Computed values

With RPBE//rev-vdW-DF2, we obtain for the reaction Ru(EtCp)* + H* → Ru* + EtCpH* on Ru(10-11) (EtCpH: 1-ethylcyclopentadiene) (remark: the saddle is only one stage's, and another may be higher; DFT didn't follow the whole path) an activation energy relative to the separately adsorbed reactants of 2.83 eV.